DFT results

crystal & system & functional & remark & ¹⁷O C_Q [MHz] \\
\hline
underdense amorphous InGaZnO$_4$ of density 5.24 g/cm³ & O atom (bonded to 2 Ga and 1 Zn; 3.45 Å from the defect) at interstitial H (charge +1; as a hydroxyl; nearest metals Zn at 2.4 Å, Zn at 2.5 Å, In at 2.7 Å, Ga at 3.5 Å and In at 3.6 Å) & LAK on r2SCAN geometries & such values missed their lab check; a learned potential made the glass & -5.32 \\